First-principles data

DFT (r2SCAN) predicts that cleavage fracture on (210) planes in cubic nickel monoaluminide (NiAl) (Pm-3m, No. 221) (cut between atomic planes 0.64 Å apart, with Ni outermost on one side and Al on the other) (remark: r2SCAN probably overstates the clean faces' magnetism) has an energy per unit area to pull the two half-crystals rigidly apart by 0.15 Å of 0.119 J m⁻², an energy per unit area to pull the two half-crystals rigidly apart by 0.3 Å of 0.408 J m⁻², an energy per unit area to pull the two half-crystals rigidly apart by 0.45 Å of 0.785 J m⁻², an energy per unit area to pull the two half-crystals rigidly apart by 0.6 Å of 1.199 J m⁻², an energy per unit area to pull the two half-crystals rigidly apart by 0.8 Å of 1.750 J m⁻² and an energy per unit area to pull the two half-crystals rigidly apart by 1.05 Å of 2.381 J m⁻².

DFT (r2SCAN) gives cleavage along a (100) plane decorated with H interstitials in monoclinic gallium(III) oxide (Ga<sub>2</sub>O<sub>3</sub>) (C2/m, No. 12) (β-gallia-type structure, axes b < c < a, β = 104°, 5.64 H per nm² or 1 per primitive cell of the plane, neutral cell, cut between atomic planes 1.83 Å apart, with O outermost on both sides) an energy per unit area to pull the two half-crystals rigidly apart by 2.2 Å of 1.041 J m⁻² and a rigid separation energy in the large-separation limit of 1.182 J m⁻².

DFT (r2SCAN) predicts that cleavage fracture on (100) planes in orthorhombic hafnium disilicide (HfSi<sub>2</sub>) (Cmcm, No. 63) (C49 structure, axes c < a < b, a cut that shares one atomic plane's atoms between the two sides, with 1 Hf and 1 Si per cell outermost on one side and 1 Hf and 3 Si per cell on the other) (remark: r2SCAN probably overstates the clean faces' magnetism; this cut was chosen for its relaxed work, and a flat one may break fewer bonds) has an energy per unit area to pull the two half-crystals rigidly apart by 1.4 Å of 2.930 J m⁻², an energy per unit area to pull the two half-crystals rigidly apart by 1.9 Å of 3.558 J m⁻², an energy per unit area to pull the two half-crystals rigidly apart by 2.6 Å of 3.968 J m⁻², an energy per unit area to pull the two half-crystals rigidly apart by 3.6 Å of 4.222 J m⁻² and a rigid separation energy in the large-separation limit of 4.422 J m⁻².

DFT (r2SCAN) predicts that (100) cleavage with Mo replacing Cu atoms at the fracture plane in cubic copper (Cu) (Fm-3m, No. 225) (3.92 Mo per nm² or 1 per 4 primitive cells of the plane, neutral cell, cut between atomic planes 1.79 Å apart) has an energy per unit area to pull the two half-crystals rigidly apart by 2.2 Å of 3.423 J m⁻² and a rigid separation energy in the large-separation limit of 3.791 J m⁻².